Simulation summary

PET-OMAD-S (machine-learned potential) predicts that Ti4CdSiC2 (P-6m2) has a lowest optical-branch frequency at the BZ center (negative for an imaginary mode) of 70.57 cm^-1.
MACE-MPA-0 (machine-learned potential) predicts that Ta2MoPt (P4/mmm) has a lowest optical-branch frequency at the BZ center (negative for an imaginary mode) of 69.68 cm^-1.
PET-OMat-S (machine-learned potential) gives AlInTa2O8 (Cm) a lowest optical-branch frequency at the BZ center (negative for an imaginary mode) of 77.49 cm^-1.
SevenNet-l3i5 (machine-learned potential) predicts that SrLa2PbO6 (R-3) has a lowest optical-branch frequency at the BZ center (negative for an imaginary mode) of 101.0 cm^-1.
MACE-MPA-0 (machine-learned potential) predicts that Ba2Ca2As2O (I4/mmm) has a lowest optical-branch frequency at the BZ center (negative for an imaginary mode) of 62.58 cm^-1.
DFT-PBEsol predicts that CdSnCl6 (R-3) has a lowest optical-branch frequency at the BZ center (negative for an imaginary mode) of 61.32 cm^-1, a threshold energy for strong absorption (10 per micrometer) of 2.765 eV, a reflectivity at 589 nm of 17.07 %, a RI at 589 nm of 2.404, an extinction coefficient at 589 nm of 0.087 and a RI at 193 nm of 2.019.
SevenNet-l3i5 (machine-learned potential) gives Sc3FeGa3Ge2 (P-62m) a lowest optical-branch frequency at the BZ center (negative for an imaginary mode) of 100.1 cm^-1.
PET-MAD-S 1.6 (machine-learned potential) predicts that ordered SrSn0.75Si0.25 (Pmm2) has a lowest optical-branch frequency at the BZ center (negative for an imaginary mode) of 39.93 cm^-1.